With r2SCAN+U, we obtain for Rb₂CaNpO₄ (#10) a ⟨q_Bader⟩(Rb) of 0.81 e, a ⟨q_Bader⟩(Ca) of 1.56 e, a ⟨q_Bader⟩(Np) of 2.40 e and a ⟨q_Bader⟩(O) of -1.39 e.
Calculations on CoFeCrO4 (Imma) with r2SCAN+U yield a ⟨q_Bader⟩(Co) of 1.40 e, a ⟨q_Bader⟩(Fe) of 1.80 e, a ⟨q_Bader⟩(Cr) of 1.88 e and a ⟨q_Bader⟩(O) of -1.27 e.
With r2SCAN+rVV10, we obtain for C₁₈H₁₅NO₆ (#2) a ⟨q_Bader⟩(C) of 0.24 e, a ⟨q_Bader⟩(H) of 0.07 e, a ⟨q_Bader⟩(O) of -0.96 e and a ⟨q_Bader⟩(N) of 0.38 e.
Calculations on TiV4Cr (P21/m) with r2SCAN yield a ⟨q_Bader⟩(Ti) of 0.89 e, a ⟨q_Bader⟩(V) of -0.05 e and a ⟨q_Bader⟩(Cr) of -0.70 e.
With r2SCAN, we obtain for InF₃ (#221) a ⟨q_Bader⟩(In) of 2.27 e and a ⟨q_Bader⟩(F) of -0.76 e.
With r2SCAN, we obtain for Li₂UZr₂S₆ (#12) a ⟨q_Bader⟩(Li) of 0.91 e, a ⟨q_Bader⟩(U) of 1.94 e, a ⟨q_Bader⟩(Zr) of 2.04 e and a ⟨q_Bader⟩(S) of -1.31 e.
Calculations on La₅YMg₆ (#65) with r2SCAN yield a ⟨q_Bader⟩(La) of 0.62 e, a ⟨q_Bader⟩(Y) of 0.96 e and a ⟨q_Bader⟩(Mg) of -0.68 e.
Calculations on La₆MgCo₂ (#71) with r2SCAN yield a ⟨q_Bader⟩(La) of 0.60 e, a ⟨q_Bader⟩(Mg) of -0.32 e and a ⟨q_Bader⟩(Co) of -1.64 e.
Calculations on CrMnB (#15) with r2SCAN yield a ⟨q_Bader⟩(Cr) of 0.62 e, a ⟨q_Bader⟩(Mn) of 0.34 e and a ⟨q_Bader⟩(B) of -0.96 e.
Calculations on Ca₂YRh (#38) with r2SCAN+rVV10 yield a ⟨q_Bader⟩(Ca) of 0.98 e, a ⟨q_Bader⟩(Y) of 0.45 e and a ⟨q_Bader⟩(Rh) of -2.41 e.
Calculations on Tl₂Zr(BO₃)₂ (#166) with r2SCAN+rVV10 yield a ⟨q_Bader⟩(Tl) of 0.78 e, a ⟨q_Bader⟩(Zr) of 2.76 e, a ⟨q_Bader⟩(B) of 2.42 e and a ⟨q_Bader⟩(O) of -1.53 e.
Calculations on EuBN₂ (#167) with r2SCAN yield a ⟨q_Bader⟩(Eu) of 1.81 e, a ⟨q_Bader⟩(B) of 2.23 e and a ⟨q_Bader⟩(N) of -2.02 e.
Calculations on K2Sb(SO4)F3 (P212121) with r2SCAN yield a ⟨q_Bader⟩(K) of 0.91 e, a ⟨q_Bader⟩(Sb) of 2.17 e, a ⟨q_Bader⟩(S) of 4.04 e, a ⟨q_Bader⟩(O) of -1.43 e and a ⟨q_Bader⟩(F) of -0.77 e.
With r2SCAN, we obtain for Pd8Ga2Sb (C2/m) a ⟨q_Bader⟩(Pd) of -0.25 e, a ⟨q_Bader⟩(Ga) of 0.68 e and a ⟨q_Bader⟩(Sb) of 0.61 e.
With r2SCAN+U, we obtain for Cr₂P₅O₁₅ (#13) a ⟨q_Bader⟩(Cr) of 1.85 e, a ⟨q_Bader⟩(P) of 3.89 e and a ⟨q_Bader⟩(O) of -1.54 e.
Calculations on BaGa₂GeS₆ (#1) with r2SCAN yield a ⟨q_Bader⟩(Ba) of 1.60 e, a ⟨q_Bader⟩(Ga) of 1.30 e, a ⟨q_Bader⟩(Ge) of 1.42 e and a ⟨q_Bader⟩(S) of -0.94 e.